Task: estimate the PBE0-D3(BJ) on r²SCAN+rVV10 geometries result for the reaction Si-CH3 + H2S → Si-SH + CH4 of one molecule with one Si-CH3 bond in hydrogenated amorphous silicon carbonitride (SiCN:H) with 39% H (modelled as Si36N22C28H54) (lowest found in a search over such bonds) (remark: the same calculation in r2SCAN+rVV10 missed its lab check on reaction energies; the glass is a bond-switching model).
Answer: E(reacted glass) + E(gas-phase by-product) − E(pristine glass) − E(gas-phase reactant) -1.07 eV

Task: estimate the r²SCAN-D4//ωB97X-D3(BJ) result for the gas-phase dissociative ionization e⁻ + Ru(MeCp)(NH2) → Ru(MeCp) + NH2⁺ + 2 e⁻ (remark: not checked against measurements).
Answer: thermodynamic threshold energy at 0 K 15.09 eV